Calculated properties

With PW91, we obtain for VNbTiN<sub>3</sub> (No. 187) (P-6m2 chemical order, 14% hetero-pairs) an average DOS within approximately ±0.4 eV of the Fermi level of 0.460 states/eV per atom.
Calculations on AlGa<sub>4</sub>BiN<sub>6</sub> (No. 156) with DFT-PBE (remark: doubtful) yield an average DOS within approximately ±0.4 eV of the Fermi level of 0.214 states/eV per atom.
Calculations on VTi<sub>2</sub>CN<sub>2</sub> (No. 12) (under biaxial strain of -1.5% in the (100) plane, other dimensions fixed) with LAK yield an average DOS within approximately ±0.4 eV of the Fermi level of 0.393 states/eV per atom.
Calculations on Pt<sub>7</sub>IrSi<sub>8</sub> (No. 6) (+1.5% (100) biaxial strain) with DFT-r2SCAN yield an average DOS within approximately ±0.4 eV of the Fermi level of 0.232 states/eV per atom, a strain energy E<sub>s</sub> of 7.268 meV/atom and an average in-plane stress (tensile positive) of 4.950 GPa.
With DFT-PBEsol, we obtain for CoNi4Si10 (Immm) (+2% biaxial strain in the (010) plane) (remark: doubtful: the average over energy may be far from the value at the Fermi level itself, and can even change the other way) an average DOS within approximately ±0.4 eV of the Fermi level of 0.228 states/eV per atom.
Calculations on Ta<sub>5</sub>Ge<sub>3</sub> (No. 140) with DFT-PBEsol yield an average DOS within approximately ±0.4 eV of the Fermi level of 0.391 states/eV per atom.
With DFT-PBEsol, we obtain for SnInAg<sub>9</sub>Sb (No. 99) (uniaxially strained by +0.8% along [110]) an average DOS within approximately ±0.4 eV of the Fermi level of 0.310 states/eV per atom.
With DFT-PBEsol, we obtain for TaSiC<sub>2</sub> (No. 156) (P3m1 chemical order, 38% hetero-pairs) an average DOS within approximately ±0.4 eV of the Fermi level of 0.321 states/eV per atom and a ΔE relative to the P63mc configuration of -36.12 meV/atom.
Calculations on SnZrS<sub>3</sub>Te (No. 156) (-1.5% (0001) biaxial strain) with DFT (LDA) yield an average DOS within approximately ±0.4 eV of the Fermi level of 0.267 states/eV per atom, a strain energy E<sub>s</sub> of 3.627 meV/atom and an average in-plane stress (tensile positive) of -1.685 GPa.
Calculations on VCoSi (Pnma) (+1.5% biaxial strain in the (001) plane) with DFT-PBEsol (remark: doubtful: the average over energy may be far from the value at the Fermi level itself, and can even change the other way) yield an average DOS within approximately ±0.4 eV of the Fermi level of 0.766 states/eV per atom.
Calculations on IrMoSiGe (No. 25) (at 3 GPa) with DFT-r2SCAN yield an average DOS within approximately ±0.4 eV of the Fermi level of 0.498 states/eV per atom.
With PW91, we obtain for Ru<sub>7</sub>Si<sub>4</sub> (No. 187) (in the unit cell of Ni<sub>7</sub>Si<sub>4</sub>) an average DOS within approximately ±0.4 eV of the Fermi level of 0.861 states/eV per atom.
Calculations on VO<sub>2</sub> (vanadium dioxide) (No. 139) with DFT-PBEsol yield an average DOS within approximately ±0.4 eV of the Fermi level of 0.512 states/eV per atom, a spin polarisation in the vicinity of the Fermi level of 44.72 % and a maximum atom-resolved spin moment of 0.709 μ_B.
With DFT (LDA), we obtain for LaYCo4Au4As4 (Pm) an average DOS within approximately ±0.4 eV of the Fermi level of 0.784 states/eV per atom and a maximum atom-resolved spin moment of 0.001 μ_B.
With vdW-DF-C09, we obtain for Pd<sub>3</sub>YN<sub>2</sub>I<sub>2</sub> (No. 9) (-4.5% (001) biaxial strain) an average DOS within approximately ±0.4 eV of the Fermi level of 0.449 states/eV per atom.
Calculations on WGeSi (Amm2) (+2% uniaxial strain along [010]) with LAK (remark: doubtful) yield an average DOS within approximately ±0.4 eV of the Fermi level of 0.117 states/eV per atom.
Calculations on In<sub>3</sub>Ag<sub>12</sub>Au (No. 47) (uniaxially strained by -0.8% along [010]) with DFT (LDA) yield an average DOS within approximately ±0.4 eV of the Fermi level of 0.302 states/eV per atom.
Calculations on Ir<sub>3</sub>RuO<sub>8</sub> (No. 148) with PW91 (remark: doubtful) yield an average DOS within approximately ±0.4 eV of the Fermi level of 0.607 states/eV per atom.
With vdW-DF-cx, we obtain for lautite (CuAsS) (+1.5% (001) biaxial strain) an average DOS within approximately ±0.4 eV of the Fermi level of 0.091 states/eV per atom.
Calculations on W5MoN6 (P-6m2) with DFT-PBEsol yield an average DOS within approximately ±0.4 eV of the Fermi level of 0.510 states/eV per atom.
Calculations on Ta<sub>3</sub>Si<sub>4</sub>C<sub>5</sub>Ge<sub>2</sub> (No. 8) with DFT-PBE yield an average DOS within approximately ±0.4 eV of the Fermi level of 0.307 states/eV per atom.
With optB88-vdW, we obtain for Nb<sub>5</sub>HfN<sub>6</sub> (No. 187) an average DOS within approximately ±0.4 eV of the Fermi level of 0.237 states/eV per atom.
With DFT-PBE, we obtain for TaCo3 (R-3m) (at 15 GPa) an average DOS within approximately ±0.4 eV of the Fermi level of 0.955 states/eV per atom.
With GFN1-xTB (tight binding), we obtain for Si<sub>8</sub>C<sub>3</sub>Ge<sub>5</sub> (No. 6) an average DOS within approximately ±0.4 eV of the Fermi level of 0.275 states/eV per atom.